crystal & symmetry & system & functional & remark & a$_{iso}$(³⁵Cl) [MHz] & ³⁵Cl dipolar hyperfine constant T (A∥ = a$_{iso}$ + 2T) [MHz] \\
\hline
monoclinic ZrO$_2$ & P2$_1$/c & complex of fluorine at an interstitial site and a chlorine substitutional on oxygen (F$_{i}$–Cl$_{O}$), charge +1, spin 1/2, on the O site with 3 Zr at a mean 2.09 Å, about C1 symmetry, nucleus: Cl with 1 O at 2.21 Å, 4 Zr at 2.47 to 2.92 Å and 1 F at 2.49 Å, part of the defect, 2.21 Å from the atom with the most spin & PBEsol on HSE06 geometries & this charge is never the stable one; the isotropic part lacks core polarization; in a test radical the isotropic part was over 25% off the all-electron value & 73.6 & 53.3 \\